- cesium hexachloroplumbate(IV) [P-3], neutral oxygen interstitial defect, calculated in a cell of 27 atoms: revM11 calculated gap between filled and empty levels 7.350 eV
- Ti2Fe2IrRhAl2 [P-4m2], neutral iridium antisite on the aluminum site, calculated in a cell of 32 atoms: DFT (r2SCAN) (remark: doubtful: the moment doesn't fit the electron count, so bands are partly filled on this k-mesh) calculated gap between filled and empty levels 0.000 eV